Simulation summary

r2SCAN predicts that Mg on Si's site next to O on C's site in 4H-SiC [P63mc] (4H polytype, charge -1, Cs symmetry, atom: the defect's O, with 2 Si and 1 Mg as neighbours) has a highest single-atom vibrational wavenumber with all other atoms frozen of 613 cm-1, a middle principal Einstein frequency of the atom with the rest of the lattice held fixed of 514 cm-1 and a single-atom vibrational frequency in the softest direction with all other atoms frozen of 363 cm-1.